formula  symmetry  case  method  remark  formation energy [eV]
In2ZnIr  P6_3/mmc  neutral Ne in an interstitial position, pure-element reservoirs, 32-atom supercell  r²SCAN  -  2.44
Sn4Pb2S3Se3  P3m1  neutral S-on-Sn antisite (site 4 of 4), pure-element reservoirs, 36-atom supercell  r²SCAN  doubtful: it includes the strain energy of another functional's geometry  1.45
huntite-type Al3YbB4O12  -  neutral Al monovacancy, pure-element reservoirs, 40-atom supercell  PBEsol  -  13.44
GaAl2As3  Cmc21  neutral As vacancy (next to 3 Al and 1 Ga), 72-atom cell, from the pure elements  r²SCAN  doubtful  4.26
Ga7BAs4Sb4  P1  neutral Ga monovacancy (site 1 of 7), pure-element reservoirs, 32-atom supercell  r²SCAN+D3(BJ)+SOC  doubtful: it includes the strain energy of another functional's geometry  2.01
Y6BS5  C2/m  neutral S monovacancy (site 2 of 3), pure-element reservoirs, 36-atom supercell  PBEsol  -  4.53
EuSeO3Cl  Pnma  neutral Se-on-Cl antisite, pure-element reservoirs, 24-atom supercell  r²SCAN  -  2.80
BaPdGe2  R-3m  neutral Pd vacancy, 52-atom cell, from the pure elements  MACE-MPA-0 (machine-learned potential)  -  1.72
scheelite-type BaWO4  I41/a  neutral W vacancy, 24-atom cell, from the pure elements  r²SCAN  doubtful  17.76
CoRu3  P-6m2  neutral Ru monovacancy (next to 12 Ru), Co-rich limit, 36-atom supercell  r²SCAN  -  2.64
Ba2AuO2Cl  R-3m  neutral Ba vacancy, 42-atom cell, from the pure elements  LDA  doubtful: it includes the strain energy of another functional's geometry  7.31
Zn6ScY  P4/mmm  neutral Y-on-Sc antisite, pure-element reservoirs, 32-atom supercell  optPBE-vdW  doubtful: it includes the strain energy of another functional's geometry  0.11
Ga4ZnCu3Ca2  P-4m2  neutral Ga monovacancy (site 1 of 3), pure-element reservoirs, 30-atom supercell  r²SCAN+D3(BJ)  doubtful: it includes the strain energy of another functional's geometry  1.76
Ni2La2GeAs  P-6m2  neutral interstitial Ge, pure-element reservoirs, 24-atom supercell  PET-OMAD-S (machine-learned potential)  -  0.09
Zn6Co6Mg  Immm  neutral Co monovacancy (site 1 of 2), pure-element reservoirs, 26-atom supercell  PBEsol  -  1.22
AuTi3H3  Pm-3n  neutral Ti-on-Au antisite, pure-element reservoirs, 28-atom supercell  HSE06  doubtful: it includes the strain energy of another functional's geometry  1.98